Calculated properties

[HSE06] 3C-SiC, substitutional Co on the C site (CoC), off-site Co (Co_i-vacancy-like), q = +2, total spin moment 1 μB (remark: from a small supercell, whose images affect the defect strongly): distance r(Co–C) to the 2 nearest C atoms adjacent to Co or to its site before relaxation = 2.09 Å, distance r(Co–Si) to the 2 nearest Si atoms adjacent to Co or to its site before relaxation = 2.14 Å, Co–Si distance for the 3rd nearest Si atom among the neighbors of Co and of its initial site = 2.14 Å, Co–C distance for the 3rd nearest C atom among the neighbors of Co and of its initial site = 2.14 Å, Co–Si distance (4th nearest Si among the neighbors of Co and of its original site) = 3.36 Å